DFT results

Calculations on Fr<sub>4</sub>OCl<sub>2</sub> (I4/mmm) with r2SCAN yield an electron band mass of 0.37 m_0. Calculations on the ThIrBi (110) surface (F-43m) (film 4.8 angstroms in thickness) with r2SCAN+SOC yield an E<sub>vac</sub> − E<sub>CBM</sub> of 3.12 eV. Calculations on the (110) surface of ScCo (Pm-3m) (13.0 Å film) with WC yield a maximum atom-resolved spin moment of 0.542 Bohr magnetons. Calculations on a neutral N monovacancy in YInAl<sub>2</sub>N<sub>4</sub> (I-4) (cell size N<sub>atoms</sub> = 40) with HSE06 yield a calculated max. energy gap near E<sub>F</sub> of 1.291 eV, a calculated electronic gap between occupied and empty levels of 0.815 eV, a total spin magnetic moment of the cell of 1 Bohr magnetons and a maximum atom-resolved spin moment of 0.056 Bohr magnetons.